First-principles data

According to r²SCAN, the Sc$_{Hf}$-H$_{i}$ complex in HfZrO$_{4}$ [Pc] (polar orthorhombic phase, Hf and Zr in alternate (001) planes, charge -2, C1 symmetry, local vibrational mode: the highest of 3) has a share of the mode's kinetic energy (on the defect's H) of 0.98.
According to PBEsol, the band of the antisymmetric deformation of CH3 bonded to N (the lower in wavenumber of 2 such; one mode per cell) at the reacting site after the step O-Hf(C5H5)(NMe2)2* → O-HfH(C5H5)(NMe2)* + MeN=CH2 (earlier: HfCp(NMe2)3 binds at O-H and loses NMe2 as HNMe2) on α-cristobalite SiO$_{2}$(101) with a single-silanol density of 4.9 nm⁻² (1.6 nm² per periodic cell) (remark: such values missed their lab check in r2SCAN+rVV10; the product may have lower forms) has a harmonic wavenumber of 1359 cm-1.
According to PBEsol, cubic Laves phase Al2La [Fd-3m] (remark: not checked against measurements) has a Fermi surface area summed over both spins of 19.6 Å⁻², a mean Fermi velocity of 4.47 ×10⁵ m/s and a density of states at the Fermi level of 0.659 states/(eV atom).
At the r2SCAN + Landauer transport level, the Ta (bcc)/Cu (fcc) heterojunction with (110)/(111) interface planes (3 small configurations sampled and the lowest in energy kept, lower crystal first, 2D unit cells matched 10:14, largest strain 1.6%, 9° between the crystals' close-packed rows, about 50% of each interface plane's atoms randomly swapped with the other's) (remark: this method missed its lab check on sharp joins of pure metals; the mixing is imposed, and needn't be stable) shows a specific resistance of 1.12 fΩ m², a mean electron reflection probability (incident from the lower Ta) of 68.6 %, a mean electron reflection probability (incident from the upper Cu) of 51.8 % and a Landauer conductance per area of 0.5383 ×10¹⁵ S/m².